Calculated properties

DFT (r2SCAN) run on cubic PbGa4S4(110) surface (space group Pa-3, #205) finished: surface energy per unit area = 0.6 J/m2
r2SCAN+rVV10 run on tetragonal ScZrSb2 (space group P4/mmm, #123) finished: modulus of rigidity = 46 GPa, E = 118 GPa
DFT (r2SCAN) run on orthorhombic RaBeSiS4 (space group I222, #23) finished: magnetic moment per atom = 0.0 μB/atom
r2SCAN+rVV10 run on rhombohedral Mg3GeSb4(BF4)4F18 (space group R-3, #148) finished: modulus of rigidity = 14 GPa, E = 36 GPa
DFT (r2SCAN) run on tetragonal Ga3AlN4 (space group I-42m, #121) finished: density = 5.45 g cm⁻³, formation energy with respect to competing phases = 11 meV per atom, E_coh per atom = 4.79 eV atom⁻¹
r2SCAN+rVV10 run on trigonal Y3P2Te (space group P-3m1, #164) finished: density = 5.12 g cm⁻³, formation energy with respect to competing phases = 11 meV per atom, E_coh per atom = 5.63 eV atom⁻¹, D(EF) = 0.22 per eV per atom
PBEsol, with HSE06's band energies run on trigonal MgAl2Si4C6 (space group P-3m1, #164), carriers: holes finished: acoustic-phonon share of the inverse hole mobility 1/μh (nearest 5%) = 20 %, hole DOS effective mass from the HSE06 band structure = 5.21 m_e
DFT (r2SCAN) run on cubic LaCr7O12 (space group Im-3, #204) finished: K0 = 223 GPa
r2SCAN+rVV10 run on monoclinic PbSn3Se4 (space group P21/m, #11) finished: formation energy from the elements = -0.5 eV atom⁻¹
perturbation theory (r2SCAN) run on orthorhombic ScGeSbTe4 (space group Pnma, #62), temperature: 900, bands: hse06, carriers: holes, doping: 19 finished: ε∞ (AMSET input) = 22.7
DFT (PBEsol) run on CaTc2Zn3 (space group P6/mmm) finished: density = 7.25 g cm⁻³, formation energy with respect to competing phases = 275 meV per atom, D(EF) = 0.98 per eV per atom
DFT (r2SCAN) run on α-Mg3Bi2 (space group P-3m1, #164) finished: density = 5.84 g cm⁻³, formation energy with respect to competing phases = 10 meV per atom, E_coh per atom = 2.26 eV atom⁻¹; vs measured: density = 5.95 g/cm³